DFT results

- rhombohedral YRh(BO3)2 (R-3, #148): r2SCAN, quasi-harmonic to first order constant-volume thermal pressure coefficient at room temperature from the r2SCAN functional 1.69 MPa/K, axial thermal expansivity along a at room temperature from r²SCAN 0.8 ppm/°C, coefficient of thermal expansion αb in the b direction at room temperature calculated with r2SCAN 0.8 ppm/°C, αc (300 K, r²SCAN) 8.4 ppm/°C